First-principles data

Calculations on the complex formed by a barium dopant on a hafnium site and an oxygen vacancy defect in m-hafnium oxide (most stable geometry for each charge state) with DFT-r2SCAN (remark: not checked against measurements) yield a relaxation volume (charge -2, Fermi level at the valence band top) of 13.7 Å³, a relaxation volume (charge -2, Fermi level at the conduction band bottom) of 12.0 Å³, a slope of the formation energy with tensile biaxial strain in the (001) plane (charge -2, Fermi level at the valence band top) of -332 meV/% and a slope of the formation energy with tensile strain under uniaxial stress along [100] (charge -2, Fermi level at the valence band top) of -131 meV/%.
With DD-r²SCAN, we obtain for an antimony dopant on an yttrium site in C-type yttrium oxide (at the Y site with 6 O neighbors (average distance 2.28 Å), spin moment 0 μB in the +2 charge state and 1 μB in the +1 charge state) (remark: one charge is never the lowest (negative U); the host also self-traps holes; such values missed their lab check) a vertical emission energy if radiative (hole capture at charge +1) of 2.52 eV and a vertical photoionization energy (hole release from charge +2) of 5.87 eV.
With DFT (LDA), we obtain for the polar Pca2₁ phase of HfO2 with 6.25 cat.% Mg and compensating vacancies on 3.12% of O sites ((111) film, -2% biaxial strain, Hf30Mg2O62 SQS cell, single domain, axis 1 = long axis, axis 3 ∥ P (fluorite reference)) (remark: not checked against measurements) an elastic constant C44 of 82 GPa, an elastic constant C55 of 90 GPa and an elastic constant C66 of 113 GPa.
With DFT-r2SCAN, we obtain for fcc Rh Σ11 (113)[1-10] symmetric tilt grain boundary containing Cr solute (solute at its minimum-energy site, area per solute 0.84 nm²) a shortest Cr-Rh distance from the solute of 2.48 Å, a Bader charge of the Cr solute of 1.01 e, a Hirshfeld magnetic moment of the Cr solute of 2.49 μB and a Voronoi volume of the Cr solute of 13.7 Å³.
Calculations on monolayer CuAlP2S6 with a CuInP2S6-type structure (uniform polarization reversal at fixed lattice, starting with the dipole pointing up, s is the path length over all atoms) with r²SCAN+rVV10 (remark: not checked against measurements) yield an electrostatic potential step at s = 0.26 Å (vacuum above minus below) of 0.55 V, an electrostatic potential step at s = 0.52 Å (vacuum above minus below) of 0.43 V, an electrostatic potential step at s = 0.78 Å (vacuum above minus below) of 0.30 V, an electrostatic potential step at s = 1.02 Å (vacuum above minus below) of 0.16 V and an electrostatic potential step at s = 1.3 Å (vacuum above minus below) of 0.00 V.
With LAK on r²SCAN geometries, we obtain for an In atom (bonded to 5 O; to 6 O without the defect; 2.90 Å from the defect) at interstitial H (charge -1; as a hydroxyl; nearest metals Ga at 2.5 Å, In at 2.6 Å, Ga at 2.8 Å, In at 2.9 Å and Ga at 2.9 Å) in amorphous oxide of In and Ga in the atomic ratio 1:2 (remark: such values missed their lab check, which had only other elements; a learned potential made the glass; metals trap two of the electrons, and in HSE06 such forms are almost never as stable as charge +1; includes a lasting rearrangement of the glass) a quadrupole coupling C_Q of ¹¹⁵In of 160 MHz.
With harmonic transition-state theory on RPBE//rev-vdW-DF2, we obtain for SiH3Cl* → SiH2Cl* + H* over RuSi(110) in the CsCl structure type, Ru/Si-terminated, carrying 6.2 CO/nm² (slab cell with a surface area of 0.97 nm²) a log10 of the backward rate constant in s⁻¹ (300 °C, per site at unit coverages) of 4.7 and a log10 of the reaction probability per collision from the gas (300 °C, if the layer doesn't block it) of -10.6.
With r²SCAN with semicore states, we obtain for an In atom (bonded to 6 O at 2.12 to 2.52 Å) in amorphous oxide of In and Ga in the atomic ratio 3:1 (non-defective cell, melt-quench realization 5) (remark: such values missed their lab check, which had only other elements; a learned potential made the glass) a quadrupole coupling C_Q of ¹¹⁵In of 305 MHz.
With RPBE//rev-vdW-DF2, we obtain for adsorbed Si2H6 on tetragonal MoSi2(112) (Si termination, 6.5 Br/nm² preadsorbed) (slab cell with a surface area of 1.24 nm²) (remark: the same calculation in rev-vdW-DF2 missed its lab check on clean surfaces; the surface itself rearranges; the layer has a lower arrangement that the search missed) an adsorption energy (negative if bound) of 0.33 eV and a change in adsorption energy from the clean surface (positive if weaker) of 0.12 eV.
Calculations on an O vacancy near the interface of SiO2 on the polar faces of 4H-SiC (model 3) (3.2 Å into the amorphous SiO2 from interface 1, the Si face, (0001), of 4H-SiC against SiO2, at a site bonded to 2 Si) with DFT-HSE06 (remark: one site in one model) yield a net spin moment (charge state 0) of 0.00 μB and a shortest distance across the vacancy, Si-Si (charge state 0) of 2.49 Å.
Calculations on an O atom (bonded to 3 Ga and 1 Zn; 3.92 Å from the defect) at an O vacancy holding one H (charge -1; as H on metal; the missing O was bonded to 3 Ga and 1 Zn; nearest metals Ga at 1.5 Å, Ga at 1.8 Å, Zn at 2.2 Å, Ga at 2.4 Å and Zn at 3.4 Å) in amorphous oxide with a metal composition of In:Ga:Zn = 1:4:1 with DFT-r2SCAN (remark: not checked against measurements; a learned potential made the glass; it may ionize in a larger cell; metals trap two of the electrons, and in HSE06 such forms are almost never as stable as charge +1; without the cell's charged background, about 0.2 eV higher per unit of positive charge; with the core hole its sign may differ) yield an initial-state O 1s binding-energy shift (relative to its element's mean in the defect-free film) of 0.03 eV and an initial-state O 1s binding-energy shift (relative to the same atom without the defect) of -0.28 eV.
With DFT-HSE06, we obtain for a Si dangling bond (backed by two Si and one Ge) with added SH near the interface of HfO2/SiO2 on Si0.75Ge0.25(001) strained to Si (Si0.75Ge0.25 side, 0.5 Å from interface 1, i.e. the upper (001) face of Si0.75Ge0.25 meeting SiO2) (remark: one site in one model; its depth differs with its charge) a net spin moment (charge state 0) of 0.00 μB.
Calculations on the abstraction In(CH3)3(g) + F(g) → In(CH2)(CH3)2(g) + HF(g) with r²SCAN-D4//ωB97X-D3(BJ) (remark: the same calculation in ωB97M-V missed its lab check on activation energies; the saddle lies below the separated products) yield an activation enthalpy at 298 K (from separated reactants, doublet path) of -194.5 kJ/mol.
With r²SCAN molecular dynamics, we obtain for the recoil ejection of F from the surface of Si(100)(2×1) with H–Si–Si–H dimers after taking up 3.4 × 10¹⁴ HF/cm² (topmost F, bonded to 1 surface Si atom, initial velocity along the outward normal, 1.18 nm² supercell, T = 0 K) (remark: this method missed its lab check on differences between elements' cohesive energies; may be off, as the trajectory didn't conserve energy well; from the kinematics of one elastic head-on hit from behind, so not a sputtering threshold) a minimum He ion energy to give the threshold recoil of 10.2 eV, a minimum Ne ion energy to give the threshold recoil of 5.85 eV, a minimum Ar ion energy to give the threshold recoil of 6.69 eV, a minimum Kr ion energy to give the threshold recoil of 9.70 eV, a minimum Xe ion energy to give the threshold recoil of 13.2 eV and a minimum electron energy to give the threshold recoil of 48.3 keV.
Calculations on the reaction CH3* + H* → CH4(g) (recombinative desorption) at facing atoms of two dimer rows (Si-CH3 and Ge-H) on otherwise clean Si(001)-2×1 (2.36 nm² cell) with RPBE//r²SCAN+rVV10 (remark: not checked against measurements; a bare dimer is flat rather than buckled in some state) yield a reaction energy (to the separated products) of 0.40 eV.
Calculations on the elementary step TaCl5* → TaCl4* + Cl* on the Al termination of Al3Ta(110) at 17.9 nm⁻² Ta precoverage (slab cell with a surface area of 1.4 nm²) with optB88-vdW//rev-vdW-DF2 (remark: the same calculation in rev-vdW-DF2 missed its lab check on clean surfaces' barriers; further bonds break past the saddle) yield an energy of the transition state relative to the gas-phase reactant of -6.61 eV and an energy of the transition state less that on the clean surface, both relative to the gas of -4.58 eV.
Calculations on a Si atom (in SiH2; bonded to 2 H, and to N of the surface) of the adsorbed product of the step SiH3* → SiH2* + H* (earlier: SiH3(NiPr2) dissociates at its bond to NiPr2) on bare TiN(100) (coverage 0.86 per nm²) with r²SCAN ΔSCF on r²SCAN+rVV10 geometries (remark: not checked against measurements; the product may have lower forms) yield a core-level Si 2p3/2 binding-energy shift (relative to Si bonded to 3 H and N in gaseous SiH3(NiPr2), after adding the adsorbate-free surface's work function) of -3.21 eV, an initial-state part of the Si 2p3/2 shift (relative to Si bonded to 3 H and N in gaseous SiH3(NiPr2), after adding the adsorbate-free surface's work function) of -0.23 eV and a final-state (screening) part of the Si 2p3/2 shift (relative to Si bonded to 3 H and N in gaseous SiH3(NiPr2), after adding the adsorbate-free surface's work function) of -2.98 eV.
Calculations on a perovskite (SrTiO3)_8 cell with In occupying 1 and Nb occupying 1 of the Ti positions (most favorable arrangement found, cell and ions relaxed, space group P1, referred to pseudo-cubic axes a ≤ b ≤ c) with r²SCAN+rVV10 (remark: not checked against measurements; omits the quantum motion that keeps real SrTiO3 non-polar; includes local shifts around the defects) yield a mean polar displacement of Ti along a of 0.039 Å, a mean polar displacement of Ti along b of 0.096 Å and a mean polar displacement of Ti along c of 0.042 Å.
With r²SCAN with semicore states, we obtain for an O atom (bonded to 2 Ga and 1 Zn at 1.84 to 1.91 Å) in amorphous oxide of Ga and Zn in the atomic ratio 2:1 (non-defective cell, melt-quench realization 8) (remark: such values missed their lab check; a learned potential made the glass) a quadrupole coupling C_Q of ¹⁷O of 5.02 MHz.
With harmonic transition-state theory on RPBE//rev-vdW-DF2, we obtain for the reaction AlH2(EtCp)* → AlH2* + (EtCp)* on Al/Co-terminated CoAl(110) (remark: an adsorbate's ring lies on the surface, and has nearly left its metal; the saddle has no imaginary mode on a rigid slab; may include the slab's own magnetism) a log10 of the forward rate constant in s⁻¹ (200 °C) of 9.4, a log10 of the forward rate constant in s⁻¹ (300 °C) of 10.1 and a log10 of the forward rate constant in s⁻¹ (400 °C) of 10.6.
With PBEsol + Landauer transport, we obtain for phosphorus as an impurity at the Σ = 11 (113) symmetrical tilt boundary about [1-10] in b.c.c. molybdenum (taking the place of molybdenum atoms, 1.01 solute atoms per square nanometre) (remark: the same calculation in r2SCAN missed its lab check on pure metals' clean boundaries; may not be converged) a specific resistance added to the clean boundary's of 0.024 fΩ m², a specific resistance of 0.841 fΩ m², a mean electron reflection probability of 51.4 % and a Landauer conductance per area of 0.6119 ×10¹⁵ S/m².
With DFT-r2SCAN, we obtain for a Zn atom (bonded to 4 O; 3.87 Å from the defect) at interstitial H (charge -1; as a hydroxyl; nearest metals Zn at 2.5 Å, Zn at 2.5 Å, Zn at 2.6 Å, Zn at 2.7 Å and In at 2.9 Å) in amorphous In-Zn oxide (In:Zn = 1:5) (remark: such values missed their lab check; a learned potential made the glass; it may ionize in a larger cell; metals trap two of the electrons, and in HSE06 such forms are almost never as stable as charge +1; includes a lasting rearrangement of the glass) a quadrupole coupling C_Q of ⁶⁷Zn of -19.6 MHz and a field-gradient asymmetry η of 0.70.
With HISS + one-dimensional multiphonon theory with HSE06 coupling, we obtain for a sodium dopant on an aluminum site in wurtzite aluminum nitride (M_tot = 2 μ_B at q = 0, M_tot = 1 μ_B at q = -1, metastable state at q = -1) (remark: from an extrapolated curve; other routes probably dominate; such values missed their lab check badly, and real capture can be far faster) a direct multiphonon capture cross-section at 300 K (hole capture at charge -1) of 8.7e-18 cm².
With PBEsol on r²SCAN geometries, we obtain for a beryllium dopant on an aluminum site in Mo3Al (Pm-3n, cubic) (remark: not checked against measurements) a solution energy (against bulk Be and bulk Al) of 0.84 eV.